Al(N(CH3)2)3 adsorbed on Al/Ni-terminated NiAl(110) precovered with 1.2 iPr-amd per nm², 1.64 nm² cell, iPr-amd: N,N'-diisopropylacetamidinate by rev-vdW-DF2 (remark: this method missed its lab check on clean surfaces) -> adsorption energy ΔE_ads (exothermic negative) -1.64 eV, change in adsorption energy relative to the clean surface (positive = weaker binding) 0.93 eV
CH3OH(ads) on the mixed Mo–Si termination of tetragonal MoSi2(110) by rev-vdW-DF2 (remark: this method missed its lab check) -> adsorption energy ΔE_ads (exothermic negative) -0.88 eV, energy of formation from CH4(g), H2O(g) and H2(g) 0.30 eV
(CH3)2NNH2 adsorbate on the Ru(0001) slab with a pre-existing adlayer of 1.9 Cp rings/nm², slab area 1.59 × 10⁻¹⁴ cm² per cell by optB88-vdW//rev-vdW-DF2 (remark: the same calculation in rev-vdW-DF2 missed its lab check on clean surfaces) -> adsorption energy ΔE_ads (exothermic negative) -1.31 eV
ZnEt2 adsorbed on fluorinated bixbyite Y2O3(111), with 9.3 F per nm², adsorbed without dissociation, 0.52/nm² by HSE06-D3//r2SCAN+rVV10 (remark: not checked against measurements; one of several forms of this termination) -> adsorbate binding energy Eb (more negative = stronger binding) -1.07 eV
adsorbed Mo(CH2CHCHCH2)3 on Mo(110) with preadsorbed O at 9.1 atoms/nm², slab area 1.75 × 10⁻¹⁴ cm² per cell by rev-vdW-DF2 (remark: this method missed its lab check on clean surfaces) -> adsorption energy ΔE_ads (exothermic negative) -2.60 eV
OH adsorbed on GaN(10-10), with one OH on each top Ga and one H on each top N, adsorbed without dissociation, 1.01/nm² by r2SCAN+rVV10 in VASP (remark: not checked against measurements; at best metastable, as a reacted form is lower in r2SCAN+rVV10) -> adsorbate binding energy Eb (more negative = stronger binding) -0.61 eV
RuCl2(CO)3 adsorbed on Ru/Si-terminated CsCl-type RuSi(110) precovered with 14.4 Si per nm², 0.97 nm² cell by r2SCAN+rVV10//rev-vdW-DF2 (remark: the same calculation in rev-vdW-DF2 missed its lab check on clean surfaces; the surface itself rearranges) -> adsorption energy ΔE_ads (exothermic negative) -2.25 eV, change in adsorption energy relative to the clean surface (positive = weaker binding) 1.12 eV
B2H6 on clean hexagonal La2O3(0001), adsorbed without dissociation, 0.83/nm² by HSE06-D3//r2SCAN+rVV10 (remark: not checked against measurements; at best metastable, as a reacted form is lower in r2SCAN+rVV10) -> adsorbate binding energy Eb (more negative = stronger binding) -0.45 eV
SiH3(NMe2) adsorbed on α-cristobalite SiO2(101) with 4.9 Si-H per nm², adsorbed without dissociation, 0.61/nm² by HSE06-D3//r2SCAN+rVV10 (remark: not checked against measurements) -> adsorbate binding energy Eb (more negative = stronger binding) -0.43 eV
HNEt2 adsorbed on Si(111), with one H on each top Si atom, coverage 0.87 per nm², intact by rev-vdW-DF2//r2SCAN+rVV10 (remark: not checked against measurements) -> adsorbate binding energy Eb (more negative = stronger binding) -0.33 eV
adsorbed PH3 on a hydroxylated α-Al2O3(1-102) slab with 4.1 terminal OH and 4.1 bridging OH per square nanometre, adsorbed without dissociation, 0.82/nm² by ωB97M-V//r2SCAN+rVV10 (remark: not checked against measurements) -> adsorbate binding energy Eb (more negative = stronger binding) -0.95 eV
Sc(N(CH3)2)3 adsorbed on Al/Sc-terminated Al3Sc(111) precovered with 5.4 C2H5 per nm², 2.03 nm² cell by r2SCAN+rVV10//rev-vdW-DF2 (remark: the same calculation in rev-vdW-DF2 missed its lab check on clean surfaces) -> adsorption energy ΔE_ads (exothermic negative) -1.03 eV
CH4 on a suspended single layer of MoSe2, adsorbed without dissociation, 0.66/nm² by ωB97M-V//r2SCAN+rVV10 (remark: not checked against measurements) -> adsorbate binding energy Eb (more negative = stronger binding) -0.14 eV
single-atom F adsorbate on the Ir(100) facet by r2SCAN+rVV10//rev-vdW-DF2 (remark: the same calculation in rev-vdW-DF2 missed its lab check) -> adsorption energy ΔE_ads (exothermic negative) -3.84 eV, E_f (vs. HF(g), H2(g)) -0.17 eV
vtms adsorbed on Al/Cu-terminated θ-CuAl2(101), vtms: vinyltrimethylsilane, SiC5H12 by optB88-vdW//rev-vdW-DF2 (remark: the same calculation in rev-vdW-DF2 missed its lab check) -> adsorption energy ΔE_ads (exothermic negative) -0.98 eV, energy of formation from CH4(g), SiH4(g) and H2(g) 2.10 eV
I* on Si-terminated CoSi2(111) with Co preadsorbed at a coverage of 5.4 nm⁻², slab area 1.12 × 10⁻¹⁴ cm² per cell by RPBE//rev-vdW-DF2 (remark: the same calculation in rev-vdW-DF2 missed its lab check on clean surfaces) -> adsorption energy ΔE_ads (exothermic negative) -2.53 eV, change in adsorption energy relative to the clean surface (positive = weaker binding) -0.57 eV